{"compound": "Ni5Sn", "space_group": "C2/m", "method": "DFT-r2SCAN", "shear modulus G [GPa]": 70.7, "modulus of elasticity in tension [GPa]": 188, "Poisson's coefficient ν": 0.33, "ρ_calc [g/cm3]": 9.58, "modulus of hydrostatic compression [GPa]": 188, "universal anisotropy factor A_U": 1.1}
{"compound": "BaMgPdAu", "space_group": "R3m", "method": "DFT-r2SCAN", "ρλ product along the least favorable axis [×10⁻¹⁶ Ω m²]": 41.8}
{"compound": "BaTiO3", "space_group": "P63/mmc", "method": "DFT-r2SCAN", "formation energy relative to the convex hull [meV/atom]": 33, "cohesion energy [eV per atom]": 6.42, "ρ_calc [g/cm3]": 5.70, "measured": "BaTiO3 (tetragonal, P4mm): density 6.06 g/cm³ (single crystal, 299 K)"}
{"compound": "Cs4CuGe2O7", "space_group": "P-1", "method": "r2SCAN shifted to the HSE06 gap", "long-wavelength refractive index": 1.65, "electronic dielectric constant": 2.71, "RI at 589 nm": 1.67, "optical birefringence (λ → ∞)": 0.061, "birefringence at a wavelength of 589 nm": 0.069, "Abbe number": 46}
{"compound": "K3Sm2TbTe6", "space_group": "C2/m", "method": "r2SCAN+rVV10", "distance between the nearest terbium and tellurium atoms [Å]": 3.11, "distance between the nearest samarium and tellurium atoms [Å]": 3.14, "distance between the nearest potassium and tellurium atoms [Å]": 3.47}
{"compound": "Na3CeAc2Se6", "space_group": "C2/m", "method": "DFT-HSE06", "calculated E_g [eV]": 3.01}
{"compound": "HfTiRh", "space_group": "I4mm", "method": "DFT-r2SCAN", "average Hf Bader charge [e]": 0.60, "average Ti Bader charge [e]": 1.00, "average Rh Bader charge [e]": -1.60}
{"compound": "Mg2ZnIn2", "space_group": "Amm2", "method": "DFT-r2SCAN", "small-sphere absorption in water over the 400–700 nm range [μm²/μm³]": 6.0, "small-sphere absorption in water over the 700–1350 nm range [μm²/μm³]": 1.9}
{"compound": "CrTiSbO6", "space_group": "P4_2nm", "method": "r2SCAN+U", "modulus of the Cr atomic spin moment with SO coupling [μB]": 2.43}
{"compound": "SrCa5Zn6", "space_group": "Cmmm", "method": "DFT-r2SCAN", "ε_2 at 0.5 eV excluding the intraband (Drude) term": 61, "ε_2 at 0.75 eV excluding the intraband (Drude) term": 18, "ε_2 at 1 eV excluding the intraband (Drude) term": 9.1, "ε_2 at 1.25 eV excluding the intraband (Drude) term": 6.1, "ε_2 at 1.5 eV excluding the intraband (Drude) term": 4.9, "ε_2 at 2 eV excluding the intraband (Drude) term": 11}
{"compound": "SrF3", "space_group": "P21/m", "method": "DFT-r2SCAN", "average Bader volume per Sr atom [Å³]": 15.9, "average Bader volume per F atom [Å³]": 13.3}
{"compound": "Rh2NiSb", "space_group": "I4/mmm", "method": "DFT-r2SCAN", "ρ_calc [g/cm3]": 11.1}
{"compound": "La2NiRuB2N2", "space_group": "P-4m2", "method": "DFT-r2SCAN", "K_0 [GPa]": 173}
{"compound": "Rb5AuO2", "space_group": "Cmcm", "method": "r2SCAN+rVV10", "formation energy [eV per atom]": -0.85}
{"compound": "LiTiTe2", "space_group": "P-3m1", "method": "DFT-r2SCAN", "average Bader volume per Li atom [Å³]": 3.9, "average Bader volume per Ti atom [Å³]": 11.9, "average Bader volume per Te atom [Å³]": 39.9}
{"compound": "VNiCuZn", "space_group": "P4mm", "method": "DFT-r2SCAN", "average Bader volume per V atom [Å³]": 10.7, "average Bader volume per Ni atom [Å³]": 12.7, "average Bader volume per Cu atom [Å³]": 13.3, "average Bader volume per Zn atom [Å³]": 11.6}